With r2SCAN+rVV10, we obtain for a surface Ru atom (bonded to 9 Ru, and to Cl of the adsorbate; 1.2 Å below the adsorbate-free surface's top heavy atom) beside intact adsorbed AlMe2Cl on (2×2)-O/Ru(0001) (0.25 ML, hcp hollow) (adsorption density 0.99 nm⁻²) a shortest Ru–Ru bond length of 2.58 Å, a length of the longest ruthenium–ruthenium bond of 2.73 Å and a distance from surface Ru to the bonded Cl atom of the adsorbate of 2.45 Å.